Calculated properties

1. P on the Si site at the coincidence interface between tetragonal WSi2(110) and N-terminated TiN(111), interfacial solute density of one atom per 0.71 nm², 4:9 surface cells in coincidence at 0.2°, TiN side strained by 1.2% and 0.4%: r²SCAN (remark: not checked against measurements; an idealized interface, with no sites tried inside the TiN) lowest segregation energy, referenced to a substitutional site in bulk WSi2 (negative values favour segregation) -0.78 eV
2. gaseous ZnEt(OMe), name: ethyl(methoxo)zinc: binary-encounter-Bethe (BEB) theory on G0W0 levels//ωB97X-D3(BJ) (remark: this method missed its lab check) maximum total electron ionization cross section σ_max 13.9 Å²
3. adsorbate-free Cu (111) facet, C atom (in C4O4W; bonded to O and W, and to Cu of the surface; one of 2 alike) of the adsorbed product of the step W(CO)5* → W(CO)4* + CO* (earlier: W(CO)6 dissociates at its bond to CO), surface concentration Γ = 1.14 nm⁻²: RPBE ΔSCF on r²SCAN+rVV10 geometries (remark: its lab check passed, but had no case like this; the product may have lower forms) C 1s BE (vs. EF, one-point calibration to experiment) 285.40 eV
4. Si–O bond cleavage by aqueous F⁻ in the low-k organosilicate cluster model Si(CH3)F2-OSiH3, associative pathway, 3 additional explicit waters, etchant concentration 1 mol/L: ωB97M-V/SMD//B3LYP-D4 (remark: this method missed its lab check; rough, as its top isn't a saddle) ΔE‡_elec(gas) contribution to ΔG‡ (25 °C) -43.5 kJ mol⁻¹, continuum solvation contribution to ΔG‡ at 25 °C 55.6 kJ mol⁻¹, ZPE part of the Gibbs barrier (25 °C) 5.9 kJ mol⁻¹, thermal enthalpy term ΔH‡_therm of the Gibbs energy of activation at 25 °C -2.5 kJ mol⁻¹, entropy term (-TΔS) of the free energy barrier at 25 °C 60.3 kJ mol⁻¹
5. breakdown of Zn(C2H5)2Cl already adsorbed on tungsten (110) into Zn(C2H5)Cl* and C2H5*: harmonic transition-state theory on rev-vdW-DF2 (remark: this method missed its lab check on barriers; a bond is so stretched that an adsorbate may be little more than its pieces; the path may not begin at the reactant's pose; a reactant or product has no intact minimum; further bonds break past the saddle) log10 of the forward rate coefficient in s⁻¹ at 200 °C 12.0, log10 of the forward rate coefficient in s⁻¹ at 300 °C 12.1, log10 of the forward rate coefficient in s⁻¹ at 400 °C 12.1
6. Σ5 (310)[001] symmetric tilt coincidence-site-lattice boundary in CsCl-type NiAl with Mo occupying the Ni site, Ni substitutional site, 1.2 Å off the boundary plane, 1 solute/0.78 nm²: r²SCAN (remark: not checked against measurements) energy of the segregated solute minus that of the solute on a substitutional site in bulk NiAl -0.29 eV
7. H-passivated InN(0001) (2×2) surface with N adatoms, reaction CH3(g) + H* → CH4(g) (abstraction by a radical) at a surface N adatom, slab model with a 1.30 nm² lateral cell: HSE06-D3(BJ)//r²SCAN+rVV10 (remark: r2SCAN+rVV10 missed its lab check on barriers; a higher saddle may lie on the way; an electron probably moves on adsorption; the barrier may be largely the molecule's release from another site; the surface has already gained unpaired spins) forward reaction barrier from the adsorbed state 1.30 eV
8. transfer of one fluorine atom from IrF6* to the surface, leaving IrF5*, on IrAl(110) (Al/Ir-terminated, 2.9 preadsorbed CH3CH(CH2)CH3/nm²), slab area 1.02 × 10⁻¹⁴ cm² per cell: r²SCAN+rVV10//rev-vdW-DF2 (remark: the same calculation in rev-vdW-DF2 missed its lab check on clean surfaces' barriers; the clean surface's value is doubtful) transition-state destabilization relative to the clean surface, both energies referenced to the gas (positive = less stable) -1.11 eV
9. rutile TiO2 (P42/mnm), Co on Ti's site, charge -1, spin 2, about D2h symmetry, nucleus: Ti with 6 O at 1.90 to 1.99 Å, 2.93 Å from the atom with the most spin, mean of 2 alike: HSE (remark: hardly checked against measurements for such a metal; the ground state is unsure) principal titanium-47 hyperfine parameter closest to zero 0.08 MHz, intermediate-magnitude principal value of the ⁴⁷Ti hyperfine tensor 0.47 MHz, ⁴⁷Ti principal hyperfine coupling constant (largest in magnitude) 0.61 MHz, core-polarization contribution to the ⁴⁷Ti isotropic hyperfine coupling -0.05 MHz
10. reaction Hf(N(CH3)2)Cp(NH)* → Hf(N(CH3)2)CpN* + H* on Hf/N-terminated HfN(100): harmonic transition-state theory on r²SCAN+rVV10//rev-vdW-DF2 (remark: the same calculation in rev-vdW-DF2 missed its lab check on barriers; the barrier may be too low, as DFT didn't follow the whole path) log10 of the forward rate coefficient in s⁻¹ at 200 °C -2.1, log10 of the forward rate coefficient in s⁻¹ at 300 °C 0.5, log10 of the forward rate coefficient in s⁻¹ at 400 °C 2.3, log10 of the reverse rate constant in s⁻¹ at 300 °C, per site at unit coverages 0.7
11. a-InGaZnO (In:Ga:Zn = 3:1:1), O atom (neighbours Ga at 1.82 Å (which has 5 O), Ga at 1.85 Å (4 O), In at 2.47 Å (6 O); 2.35 Å from the defect) at an O vacancy with one H 2.8 Å away (charge -1; as H on metal; the missing O was bonded to 3 In; the metals nearest to the vacant site are In at 1.6 Å, In at 1.8 Å, In at 2.3 Å, In at 3.2 Å and Ga at 3.6 Å): HSE06 on r²SCAN geometries (remark: such values missed their lab check; a learned potential made the glass; it may ionize in a larger cell; metals trap two of the electrons, and in HSE06 such forms are almost never as stable as charge +1) nuclear quadrupole coupling constant C_Q of ¹⁷O 5.55 MHz, quadrupolar asymmetry 0.23
12. strontium-doped Zn0.67Mg0.33O, hexagonal BN-like polymorph with planarity enforced, 4.17% cation-site doping, 0 GPa, Zn30Mg16Sr2O48 quasirandom supercell, single configuration: LDA (remark: the same calculation in HSE06 missed its lab check) calculated energy band gap (counting any defect levels) 1.50 eV